Simulation summary

## MoTa4Si3C8 (#156), neutral point defect V_C (site 4 of 8), 48-atom cell, from the pure elements
r²SCAN results
defect formation energy: 1.00 eV

## Ga3Al3PAs5 (Pmm2), neutral Ga vacancy (next to 3 As and 1 P), 24-atom cell, from the pure elements
PET-OMat-S (machine-learned potential) results
defect formation energy: 3.60 eV